At the r2SCAN meta-GGA level, LaYNi2P2 (space group P-3m1, #164) shows a theoretical density of 6.29 g/cm^3, a formation energy ΔEcp relative to the most competing phases of 3 meV per atom, a cohesive energy of 5.32 eV atom⁻¹ and a N(EF) of 0.44 per eV per atom.

According to r2SCAN meta-GGA, LiRhB (space group Fddd, #70) has a theoretical density of 5.57 g/cm^3, a formation energy ΔEcp relative to the most competing phases of -56 meV per atom, a cohesive energy of 4.92 eV atom⁻¹ and a N(EF) of 0.10 per eV per atom.

According to r2SCAN meta-GGA, Li2MgPd3In2 (space group Pm) has a theoretical density of 7.46 g/cm^3, a formation energy ΔEcp relative to the most competing phases of 38 meV per atom, a cohesive energy of 3.32 eV atom⁻¹ and a N(EF) of 0.33 per eV per atom.

At the r²SCAN+U+rVV10 level, Tl4CrMoCl8 (space group P4mm) shows a theoretical density of 5.19 g/cm^3 and a formation energy ΔEcp relative to the most competing phases of 104 meV per atom.

According to r2SCAN meta-GGA, Ba4Nb5O11 (space group P4/mmm, #123) has a theoretical density of 6.52 g/cm^3, a formation energy ΔEcp relative to the most competing phases of 48 meV per atom, a cohesive energy of 6.39 eV atom⁻¹ and a N(EF) of 0.14 per eV per atom.

At the r2SCAN meta-GGA level, NaBiCo2O6 (space group R3, #146) shows a theoretical density of 6.87 g/cm^3, a formation energy ΔEcp relative to the most competing phases of 105 meV per atom and a cohesive energy of 4.23 eV atom⁻¹.

According to r²SCAN+rVV10, alpha-ZrNCl has a theoretical density of 3.96 g/cm^3, a formation energy ΔEcp relative to the most competing phases of 59 meV per atom and a cohesive energy of 6.16 eV atom⁻¹.

At the r2SCAN meta-GGA level, UBN (space group Cmcm, #63) (NSP calculation) shows a theoretical density of 12.78 g/cm^3, a cohesive energy of 6.61 eV atom⁻¹ and a N(EF) of 0.963 per eV per atom. In experiments on UBN (orthorhombic, Cmcm), the density is 12.39 g/cm³ (X-ray density from lattice parameters, X-ray diffraction).